First-principles data

According to r2SCAN+U, Sr<sub>3</sub>Fe<sub>2</sub>RuO<sub>9</sub> (space group P-3m1) has a formation energy of -2.3 eV per atom.
At the r2SCAN + SOC level, n-type carriers in Zn<sub>4</sub>O<sub>3</sub>S (space group I-42m) shows a Seebeck coefficient at 600 K (doping 1e+18 per cm³) of -370 μV/K, a Seebeck coefficient at 600 K (doping 1e+19 per cm³) of -184 μV/K and a Seebeck coefficient at 600 K (doping 1e+20 per cm³) of -60 μV/K.
At the r2SCAN level, Li<sub>4</sub>Be<sub>3</sub>(PO<sub>4</sub>)<sub>3</sub>Cl (space group P-43n) shows a strongest Raman line of 1004 cm-1, a strongest Raman line percent of area of 51, a strongest Raman line efficiency of 31 ×10⁻⁹ per cm per sr, a total Raman efficiency of 60 ×10⁻⁹ per cm per sr and a mean electronic permittivity of 2.41.
According to r2SCAN and r2SCAN+rVV10, CsPrS<sub>2</sub> (space group P6<sub>3</sub>/mmc) has a static dielectric constant of 12.
According to r2SCAN + SOC, Ti<sub>2</sub>Ni<sub>2</sub>AlSb (space group I-42d) (remark: The undoped crystal's own electrons and holes change the coefficient by 10 μV/K or more up to 10¹⁹ per cm³ at 600 K and up to 10²⁰ at 900 K, and the second set's often at heavier doping and lower temperature too. Those values, of which some even have their sign reversed, hang on the gap, and on giving electrons and holes the same relaxation time. HSE06 gives these bands a gap of 0.79 eV) has a undoped Seebeck coefficient (600 K) of -326 μV/K and a undoped Seebeck coefficient (900 K) of -269 μV/K.
At the r2SCAN+rVV10 level, AlSb (aluminium antimonide) (space group F-43m) shows a rms displacement along one axis at 298 K (Al) of 0.104 Å and a rms displacement along one axis at 298 K (Sb) of 0.097 Å.
At the r2SCAN level, M'-dysprosium orthotantalate shows a rms displacement along one axis at 298 K (Dy) of 0.061 Å, a rms displacement along one axis at 298 K (Ta) of 0.055 Å and a rms displacement along one axis at 298 K (O) of 0.075 Å.
According to HSE06 + SOC, n-type carriers in Y<sub>3</sub>TaO<sub>7</sub> (space group P-1) has a highest power factor over relaxation time (300 K) of 10 ×10¹⁰ W/(m K² s), a highest power factor over relaxation time (600 K) of 19 ×10¹⁰ W/(m K² s) and a highest power factor over relaxation time (900 K) of 25 ×10¹⁰ W/(m K² s).
At the r2SCAN+U level, Co2O(PO4) (space group C2/c) (at 600 K) shows a cubic forces at classical thermal displacements percent of harmonic of 20, a four phonon percent of heat carrying phonons scattering of 20 and a tunnelling percent of conductivity of 22.
According to r2SCAN+U, TaMoO5 (space group C2/c) has a theoretical least direct gap of 1.31 eV and a theoretical band gap with spin-orbit coupling of 1.27 eV.
At the r2SCAN+rVV10 level, ZrGeTeSe<sub>3</sub> (space group Cmc2<sub>1</sub>) (300 K) shows a lattice thermal conductivity within one 100 nm grain (a) of 6.4 W/(m K), a lattice thermal conductivity within one 100 nm grain (b) of 0.53 W/(m K) and a lattice thermal conductivity within one 100 nm grain (c) of 1.8 W/(m K).
According to r2SCAN, TlP5 (space group Pmc21) (at 300 K) has a median speed (heat carriers along the worst direction) of 1.1 km/s and a median lifetime (heat carriers along the worst direction) of 24 ps.